formula & symmetry & case & theory & remark & κL reduction at 300 K [%] & 1/κ_defective − 1/κ_pristine at 300 K [m K/kW] \\
\hline
C & Fd-3m & interstitial Fe, charge +1, 1 unpaired electron, no free-carrier scattering, 1e20 defects/cm³ & PBEsol (partly with r2SCAN force constants) + T-matrix and Boltzmann transport & the same calculation in r2SCAN missed its lab check on dopants that give free carriers; leaves out scattering by the defect's spin or reorientation; from a small supercell, whose images affect the defect strongly & 82 & 2.0 \\
beta-Ga2O3 & - & Ni on the Ga site, octahedral Ga site, charge -1, 2 unpaired electrons, no free-carrier scattering, 1e20 defects/cm³, averaged over directions & r2SCAN + T-matrix and Boltzmann transport & this method missed its lab check on dopants that give free carriers; the defect's scattering is probably a little low; leaves out scattering by the defect's spin or reorientation; probably a little high, from the phonon mesh & 3.0 & 1.6 \\
AsGa & - & P on the Ga site, charge +2, defect conc. 1E20 cm-3, w/o free-carrier scattering & PBEsol (partly with r2SCAN force constants) + T-matrix and Boltzmann transport & the same calculation in r2SCAN missed its lab check on dopants that give free carriers; the defect's scattering is probably a little low & 21 & 7.6 \\
InP & - & Sb on the In site, charge state +1, 1 unpaired electron, free-carrier scattering neglected, defect concentration 1 × 10²⁰ cm⁻³ & PBEsol (partly with r2SCAN force constants) + T-matrix and Boltzmann transport & the same calculation in r2SCAN missed its lab check on dopants that give free carriers; the defect's scattering is probably a little low; leaves out scattering by the defect's spin or reorientation; from a small supercell, whose images affect the defect strongly & 60 & 30 \\
AlN & - & Ba on the Al site, q = -1, defect density 1×10²⁰ cm⁻³, without phonon-carrier scattering, orientational average & PBEsol (partly with r2SCAN force constants) + T-matrix and Boltzmann transport & the same calculation in r2SCAN missed its lab check on dopants that give free carriers; the defect's scattering is probably a little low; from a small supercell, whose images affect the defect strongly & 71 & 7.7 \\
c-BN & - & Si on the N site, charge state +2, 3 unpaired electrons, free-carrier scattering neglected, defect concentration 1 × 10²⁰ cm⁻³ & r2SCAN + T-matrix and Boltzmann transport & this method missed its lab check on dopants that give free carriers; the defect's scattering is probably a little low; leaves out scattering by the defect's spin or reorientation & 50 & 1.2 \\
4H-CSi & - & Zn on the C site, 4H structure, hexagonal C lattice site, charge-neutral, spin moment 2 μB per defect, 1×10²⁰ defects per cm³, orientation-averaged & PBEsol (partly with r2SCAN force constants) + T-matrix and Boltzmann transport & the same calculation in r2SCAN missed its lab check; leaves out scattering by the defect's spin or reorientation; may not be converged in the phonon mesh; from a small supercell, whose images affect the defect strongly; sensitive to a small gap between the defect's levels & 72 & 6.2 \\
rhombohedral GaInO4Zn & R3m, rhombohedral & Na on the Ga site, ordered host, defect charge -2, defect density 1E20/cm³, carrier scattering of phonons omitted, direction-averaged & HSE06 (partly with r2SCAN force constants) + T-matrix and Boltzmann transport & the same calculation in r2SCAN missed its lab check on dopants that give free carriers; the defect's scattering is probably a little low; the real, disordered material conducts heat much less well; probably a little high, from the phonon mesh & 14 & 6.3 \\
zinc-blende InAs & F-43m & vacancy on As's site, charge +1, no free-carrier scattering, 1e20 defects/cm³ & HSE06 (partly with r2SCAN force constants) + T-matrix and Boltzmann transport & the same calculation in r2SCAN missed its lab check on dopants that give free carriers; the defect's scattering is probably a little low; a lower structure may have been missed; this charge state may not be the stable one & 67 & 74 \\
alpha-Al2O3 & - & Cd on the Al site, q = -1, defect density 1×10²⁰ cm⁻³, without phonon-carrier scattering, orientational average & HSE06 (partly with r2SCAN force constants) + T-matrix and Boltzmann transport & the same calculation in r2SCAN missed its lab check on dopants that give free carriers; the defect's scattering is probably a little low; may not be converged in the phonon mesh & 28 & 11 \\
cubic BAs & F-43m & Hf on B's site, charge +1, Hf relaxed off the site, no free-carrier scattering, 1e20 defects/cm³ & HSE06 (partly with r2SCAN force constants) + T-matrix and Boltzmann transport & the same calculation in r2SCAN missed its lab check on dopants that give free carriers; from a small supercell, whose images affect the defect strongly & 95 & 11 \\
GaP & - & Sb on the Ga site, uncharged defects, concentration 1×10^20 cm^-3 & r2SCAN + T-matrix and Boltzmann transport & this method missed its lab check; its structure depends on the supercell's size & 78 & 33 \\
zinc-blende GeSi & - & Pd on the Ge site, modeled as ordered, uncharged defects at 1E20/cm³ & r2SCAN + T-matrix and Boltzmann transport & this method missed its lab check; rough, as its electronic state depends on the k-points; the real, disordered material conducts heat much less well; rough, as an atom is too loosely held to be harmonic & 83 & 39 \\
MgO & - & Ge on the Mg site, charge +2, defect conc. 1E20 cm-3, w/o free-carrier scattering & r2SCAN + T-matrix and Boltzmann transport & this method missed its lab check on dopants that give free carriers; the defect's scattering is probably a little low & 21 & 5.1 \\
GaN & - & Li at an interstitial site, q = +1, defect density 1×10²⁰ cm⁻³, without phonon-carrier scattering, orientational average & HSE06 (partly with r2SCAN force constants) + T-matrix and Boltzmann transport & the same calculation in r2SCAN missed its lab check on dopants that give free carriers; the defect's scattering is probably a little low & 31 & 1.9 \\
baddeleyite-type HfO2 & - & V_O, orientation-averaged, oxygen site of coordination number 4, charge state +2, defects at 1E20/cm3, phonon scattering by carriers ignored & r2SCAN + T-matrix and Boltzmann transport & this method missed its lab check on dopants that give free carriers; the defect's scattering is probably a little low; the host's anharmonic force constants fit less well than usual; a lower structure may have been missed; this charge state may not be the stable one & 20 & 20 \\
B3 AlP & - & Si on the Al site, charge +1, defect conc. 1E20 cm-3, w/o free-carrier scattering & HSE06 (partly with r2SCAN force constants) + T-matrix and Boltzmann transport & the same calculation in r2SCAN missed its lab check on dopants that give free carriers; the defect's scattering is probably a little low & 16 & 1.8 \\
bixbyite In2O3 & Ia-3 & H on O's site, charge +1, no free-carrier scattering, 1e20 defects/cm³ & r2SCAN + T-matrix and Boltzmann transport & this method missed its lab check on dopants that give free carriers; the defect's scattering is probably a little low; rough, as an atom is too loosely held to be harmonic & 25 & 24 \\
Si & - & V_Si, charge +2, defect conc. 1E20 cm-3, w/o free-carrier scattering & HSE06 (partly with r2SCAN force constants) + T-matrix and Boltzmann transport & the same calculation in r2SCAN missed its lab check on dopants that give free carriers; the change in the bonds probably reaches beyond the atoms calculated; from a small supercell, whose images affect the defect strongly; a lower structure may have been missed; this charge state may not be the stable one; rough, as an atom is too loosely held to be harmonic & 72 & 15 \\
zinc-blende AlAs & F-43m & C on As's site, charge -1, no free-carrier scattering, 1e20 defects/cm³ & PBEsol (partly with r2SCAN force constants) + T-matrix and Boltzmann transport & the same calculation in r2SCAN missed its lab check on dopants that give free carriers; the defect's scattering is probably a little low & 45 & 12 \\
zinc-blende BP & F-43m, cubic & Si on the B site, charge +1, defect conc. 1E20 cm-3, w/o free-carrier scattering & PBEsol (partly with r2SCAN force constants) + T-matrix and Boltzmann transport & the same calculation in r2SCAN missed its lab check on dopants that give free carriers & 43 & 1.5 \\
wurtzite BeO & P63mc & As on O's site, charge -1, no free-carrier scattering, 1e20 defects/cm³, averaged over directions & r2SCAN + T-matrix and Boltzmann transport & this method missed its lab check on dopants that give free carriers; the defect's scattering is probably a little low; the change in the bonds probably reaches beyond the atoms calculated & 62 & 4.7 \\